DFT results

At the r²SCAN level, BaCoZn₂Ga (P4/mmm) shows a mean Bader basin volume V_Bader of Ba of 26.1 Å^3, a mean Bader basin volume V_Bader of Co of 16.3 Å^3, a mean Bader basin volume V_Bader of Zn of 20.3 Å^3 and a mean Bader basin volume V_Bader of Ga of 22.0 Å^3. According to r²SCAN, CaAg₃F₆ (Cmmm) has a Ca-site Vzz of 2.53 ×10²¹ V/m², a quadrupole asymmetry parameter for calcium of 0.94, a magnitude of the Ca quadrupole coupling constant of 2.50 MHz and a highest Ca NQR frequency of 0.485 MHz.